Calculated properties

IrAl3 [P63/mmc], Co substituting for Ir, 12.5% Co / HISS / density of states within about 0.4 eV of the Fermi level: 0.157 states/eV per atom
Cu2ZnSiS4 (copper zinc silicon sulfide) [Pmn2_1], Sb incorporated on the Cu sublattice, site fraction 1/8 / DFT-r2SCAN / calculated widest gap near the Fermi level: 1.031 eV / calculated gap between filled and empty levels: 1.031 eV [expt.: undoped Cu2ZnSiS4 (orthorhombic, wurtzite-derived, Pmn21): band gap 2.94 eV]
SrCu4As2 [P42/mnm], Ag substituting for Cu, 1 in 16 / DFT (LDA) (remark: doubtful: it includes the strain energy of another functional's geometry) / substitution energy: 0.14 eV
LaGaSe2 [Pmc21], (110) surface, 10.2 Å film / DFT-HSE06 / ionization potential: 4.63 eV